Simulation summary

InGa₅Te₅Se, ultrathin sheet, +0.75% biaxial strain in its plane | RPBE (remark: doubtful) | electron affinity χ 3.91 eV
NiClI, sheet, -1% biaxial strain in its plane | LDA+U (remark: doubtful) | electron affinity χ 5.47 eV
SnSiSSe₃, ultrathin sheet, on the lattice of SnGeSSe3 | HSE06 (remark: doubtful: this k-mesh is coarse for a metal) | electron affinity χ 5.55 eV
WSSe, sheet | r2SCAN (remark: doubtful) | electron affinity χ 4.22 eV
BiSbTe₃, ultrathin sheet, -0.5% biaxial strain in its plane | PBEsol | electron affinity χ 4.30 eV
ScInSb₂Se₆, ultrathin sheet | MS2 (remark: doubtful) | electron affinity χ 4.52 eV
GaSbTe₃, ultrathin sheet | rev-vdW-DF2 | electron affinity χ 4.79 eV
NaSbSeTe, ultrathin sheet, -1.2% uniaxial strain along a shortest lattice vector | HSEsol | electron affinity χ 4.35 eV
HgSbSeS₂, ultrathin sheet | PBEsol | electron affinity χ 4.80 eV
InBiSb4Se6Te3, sheet, +2.4% biaxial strain in its plane | PBE (remark: doubtful) | electron affinity χ 4.60 eV
ZrSeTe, ultrathin sheet | LDA (remark: doubtful) | electron affinity χ 5.39 eV
WSeTe, ultrathin sheet | r²SCAN+rVV10 | electron affinity χ 3.45 eV
ZrSSe, ultrathin sheet | HSE06 (remark: doubtful) | electron affinity χ 4.89 eV
MoTe₂ (molybdenum ditelluride), ultrathin sheet | revPBE | electron affinity χ 3.77 eV
InTe (indium monotelluride), ultrathin sheet | PBE | electron affinity χ 4.07 eV
InGaSSe, sheet | BLYP (remark: doubtful) | electron affinity χ 4.54 eV
GeSb₂SeTe₃, ultrathin sheet, +0.5% biaxial strain in its plane | PBE (remark: doubtful) | electron affinity χ 4.26 eV
ordered W₀.₅Mo₀.₅S₂, ultrathin sheet, +1.5% biaxial strain in its plane | rev-vdW-DF2 | electron affinity χ 4.47 eV
TiZr₂S₆, ultrathin sheet, +2.4% uniaxial strain in its plane, at right angles to a shortest lattice vector | HSE03 | electron affinity χ 5.36 eV
HfSe₂ (hafnium diselenide), ultrathin sheet, +0.5% biaxial strain in its plane | r²SCAN+SOC | electron affinity χ 5.46 eV
GePH₆F, ultrathin sheet | TPSS (remark: doubtful) | electron affinity χ 2.79 eV
GaSBr, ultrathin sheet, on the lattice of CrSBr | PBE | electron affinity χ 4.64 eV
PbO (lead monoxide), ultrathin sheet, +3% uniaxial strain in its plane, at right angles to a shortest lattice vector | rSCAN | electron affinity χ 1.91 eV
In2Ga4Se3S3, sheet | PBE (remark: doubtful) | electron affinity χ 3.97 eV